DFT results

crystal  symmetry  system  method  mean lateral strain ε_lat [%]
Pb3CdSe4  P4/mmm  -1.5% uniaxial strain along [110]  r²SCAN  0.186